Computed values

Crystal & Symmetry & Case & Theory & Remark & E_surf [J/m^2] & experiment \\
\hline
Ce2Cu3Zn & Cm & (010) surface, 4.4 Å film & MACE-MPA-0 (machine-learned potential) & - & 1.1 & - \\
Cu₃Sn(101̄0) & P6₃/mmc & 9.7 Å film & SevenNet-0 (machine-learned potential) & - & 0.7 & - \\
ZnGeN₂ (zinc germanium nitride) & R3m & (112̄0) face, 8.1 Å film & PBE & - & 1.1 & - \\
marcasite-type nickel diantimonide(010) & - & 15.9 Å film & LDA & - & 1.1 & - \\
ordered Mg₀.₅Zn₀.₅S₀.₅Se₀.₅(112̄0) & P3m1 & 8.1 Å film & PBE+U & doubtful: it includes the strain energy of another functional's geometry & 0.4 & - \\
β-GaCo(110) & - & 4.1 Å film & LDA (VWN) & doubtful: it includes the strain energy of another functional's geometry & 2.1 & - \\
ordered AlP₀.₅Sb₀.₅(112̄0) & R3m & 10.3 Å film & rSCAN & doubtful: it includes the strain energy of another functional's geometry & 0.6 & - \\
ordered Hf₀.₅Ti₀.₅O₂(100) & I4̄m2 & 7.8 Å film & PBEsol & - & 0.8 & - \\
Ru2GeSi & P21 & (100) surface, 19.2 Å film & RPBE & doubtful: it includes the strain energy of another functional's geometry & 1.6 & - \\
W (tungsten) & Im3̄m & (110) face, 15.6 Å film & SevenNet-0 (machine-learned potential) & - & 3.3 & W (Im-3m): mean surface energy = 2.8 J/m² (crystal-vapor) \\
MgTa2O6 & P42/mnm & (100) surface, 4.8 Å film & MACE-MPA-0 (machine-learned potential) & - & 1.0 & - \\
Ti2SiGe & P-6m2 & (010) surface, 3.5 Å film & optB88-vdW & doubtful: it includes the strain energy of another functional's geometry & 1.6 & - \\